Within PBEsol, a (0001) slab of Ir2Rh (P-3m1) (film 6.6 angstroms in thickness) is found to have a work function of 5.50 eV. The (110) surface of Ag2CuIn4 (C2/m) (8.1 Å film) was studied in PBEsol, where its work function equals 4.08 eV. Within SCAN, the neutral point defect Mg_{Cd} (site 2 of 2) in Mg3Cd3Zn2O8 (Amm2) (vs. pure elements, 32 atoms/cell) (remark: doubtful: it includes the strain energy of another functional's geometry) is found to have a formation energy of -3.37 eV. The neutral point defect Al_{Nb} (5-fold site) in ScAlNb2O8 (Cm) (simulation box of 36 atoms) was studied in r2SCAN+D3(BJ), where its net spin moment of the cell equals 0.000 μB and its largest spin moment on one atom equals 0.757 μB. Within r2SCAN+rVV10, As3Se4 (R-3m) is found to have a volume of 22.7 Å³/atom. B2 ruthenium aluminide was studied in v2-sregTM, where its refractive index at 193 nm equals 2.762 and its extinction coefficient at 193 nm equals 0.973. A (11-20) film of Ca2Mg2Cu (about 8 Å thick (on the ordered crystal's own axes)) was studied in PBEsol, where its work function equals 3.35 eV. A (100) slab of Ir2Ni (Immm) (film 12.1 angstroms in thickness) was studied in HSE06, where its work function equals 4.90 eV. The neutral point defect V_{Sn} in Mg3Ir2RhSn3 (P-62m) (vs. pure elements, 27 atoms/cell) was studied in optPBE-vdW (remark: doubtful), where its formation energy equals 1.89 eV. Zn substituting for W in δ-WN (P-6m2) (1 in 18) was studied in PBEsol, where its substitution energy equals -0.50 eV. Pd4Cu5 (Immm) was studied in MEAM (force field), where its lowest optical phonon at the zone centre (negative if imaginary) equals 55.75 cm⁻¹. In4GaP2As3 (C2) was studied in r2SCAN+D3(BJ)-ATM, where its computed band gap equals 0.65 eV. CoPt2Cu (R-3m) was studied in EAM (force field), where its shear modulus (Hill average) equals 57.90 GPa, its Young's modulus (Hill average) equals 159.1 GPa, its elastic constant C11 equals 315.5 GPa, its elastic constant C12 equals 177.9 GPa, its elastic constant C13 equals 149.4 GPa and its elastic constant C33 equals 312.3 GPa. The neutral point defect V_{La} in LaYO3 (lanthanum yttrium oxide) (P-6m2) (simulation box of 45 atoms) was studied in r²SCAN, where its net spin moment of the cell equals 3 μB and its largest spin moment on one atom equals 0.152 μB. Cr5Al (Cmmm) was studied in PBEsol (remark: doubtful), where its longitudinal speed of sound in a polycrystal equals 7.041 km/s, its transverse speed of sound in a polycrystal equals 4.162 km/s and its elastic Debye temperature equals 601.4 K. The neutral point defect S_{Al} in AlSnS2 (R-3m) (simulation box of 28 atoms) was studied in r2SCAN+rVV10, where its density of states within about 0.4 eV of the Fermi level equals 0.146 states/eV per atom. Within HSE06, WAl3 (I4/mmm) is found to have a computed band gap of 0.00 eV. Within vdW-DF2, La4AlSbSe2 (P2/m) is found to have a density of states within about 0.4 eV of the Fermi level of 0.631 states/eV per atom. Ba3NiRu2Ir3Sb4As2 (C2) was studied in r2SCAN+rVV10, where its density of states within about 0.4 eV of the Fermi level equals 0.559 states/eV per atom. Within r²SCAN, a (101) slab of BaNiSi (P4/nmm) (film 11.1 angstroms in thickness) is found to have a work function of 3.13 eV. Ga2Al5Sb7 (R3m) was studied in r2SCAN+rVV10, where its computed widest gap near the Fermi level equals 0.931 eV and its computed gap between filled and empty levels equals 0.931 eV. K2In2I5Br (P1) was studied in LDA (remark: doubtful: it includes the strain energy of another functional's geometry), where its energy of mixing from KInI3 and KInBr3 in the R3 structure equals 4.274 meV/atom. Within HSE06, a (010) film of Mg5Rh6Bi (about 13 Å thick ({110} on the underlying cubic axes), with Zn for the outermost Mg) is found to have a density of states within about 0.2 eV of the Fermi level of 0.317 states/eV per atom. Within PBEsol, Yb6O6SeS2 (P-31m) is found to have a volume of 15.3 Å³/atom. A (100) slab of Bi2SSe2 (Pnma) (film 11.5 angstroms in thickness) was studied in HSE06, where its surface energy equals 0.08 J/m2. The point defect Pt_{Cu} (site 2 of 2) in SrCu (P63/mmc) (1 of 16 replaced) was studied in HSE06 (remark: doubtful), where its substitution energy equals -1.73 eV. Within HSE06, a neutral Ge vacancy in Ti2GeN (R-3m) (28-atom cell) is found to have a density of states within about 0.4 eV of the Fermi level of 0.454 states/eV per atom. The point defect Mo_{W} in K2WCl4Br2 (I4/m) (1 of 4 replaced) was studied in r²SCAN, where its spin polarisation near the Fermi level equals 99.99 %, its net spin moment of the cell equals 8 μB and its largest spin moment on one atom equals 2.070 μB. The point defect Sr_{La} in La2Pt3GaSi4 (C222) (1 of 6 replaced) was studied in r²SCAN, where its substitution energy equals 1.16 eV. Within r²SCAN, a neutral O vacancy (site 3 of 4) in BaLaNiBiO6 (Cm) (30-atom cell, from the pure elements) is found to have a formation energy of 0.81 eV. LaAuZn2Ge (I4mm) was studied in r²SCAN, where its volume equals 20.2 Å³/atom. The point defect Pb_{Bi} (5-fold site) in BiAt (C2/m) (1 of 12 replaced) was studied in r2SCANh (remark: doubtful), where its computed widest gap near the Fermi level equals 0.437 eV, its computed gap between filled and empty levels equals 0.437 eV and its net spin moment of the cell equals 1 μB.